First-principles data

With PBE, we obtain for Bi substituting for Ge in GeSi2N4 (Imma) (1 in 4) (remark: doubtful: it includes the strain energy of another functional's geometry) a substitution energy of 6.03 eV.